At the r2SCAN meta-GGA level, Dy2O3 (R-3c) shows a mass per unit volume of 8.54 g/cc and a decomposition energy (negative if stable) of 50 meV/atom. In the lab, Dy2O3 (hexagonal) shows a density of 8.012 g/cm³.
According to r2SCAN+U, Mg₁₇Ni₁₈RhO₃₆ (C2/m, no. 12) has a mass per unit volume of 5.36 g/cc and a decomposition energy (negative if stable) of 25 meV/atom.
According to r2SCAN+rVV10, the (1̄11) surface of TaNbO₅ (P1̄, no. 2) has an ionization energy of 7.7 eV.
According to HSE06 hybrid DFT, Ba₇Hf₄O₁₅ (I4/mmm, no. 139) has a computed E_g^dir of 3.92 eV.
At the DFT-LDA level, K5Ba3Bi4Hf4O24 (P-43m) shows an E_f of -2.5 eV per atom.
According to r2SCAN+rVV10, Sb₂Te₃ (P3̄c1, no. 165) has a total magnetic moment per atom of 0.0 μB/atom.
At the r2SCAN meta-GGA level, ZrNi5 (P6/mmm) shows a bulk modulus K of 201 GPa.
According to r2SCAN meta-GGA, NdBe2BN3H (P-62c) (remark: 4f levels left out) has a computed E_g^dir of 2.47 eV.
At the r2SCAN meta-GGA level, Mg₂S₂Cl₃ (P1̄, no. 2) shows a mass per unit volume of 1.95 g/cc, a decomposition energy (negative if stable) of 77 meV/atom and a cohesive energy of 3.44 eV per atom.
At the r2SCAN, Reuss's bound at 300 K level, Nb3N5 (Cmcm) shows a bulk modulus (Reuss bound) at room temperature calculated with r²SCAN of 223.7 GPa.
According to r2SCAN meta-GGA, the (211) surface of W₃Al (Pm3̄n, no. 223) has a specific surface energy of 3.2 J/m^2.
According to r2SCAN meta-GGA, Mg3Ti2O7 (Cmc21) has a mass per unit volume of 3.85 g/cc, a decomposition energy (negative if stable) of 72 meV/atom and a cohesive energy of 5.99 eV per atom.